Within r2SCAN, SrTaO3 (space group #127) is found to have a hyperbolic window width of 0.00 eV and a ⟨ε_2^inter⟩ (800–2500 nm) of 0.20.
Sc3Zn11 (space group #71) was studied in r2SCAN, where its hyperbolic window width equals 0.00 eV and its ⟨ε_2^inter⟩ (800–2500 nm) equals 46.
Within r2SCAN, La2Pd5Ga5 (space group #47) is found to have a hyperbolic window width of 0.00 eV and a ⟨ε_2^inter⟩ (800–2500 nm) of 39.
Within r2SCAN, Ba2PtGa (space group P21/m) is found to have a hyperbolic window width of 0.00 eV and a ⟨ε_2^inter⟩ (800–2500 nm) of 25.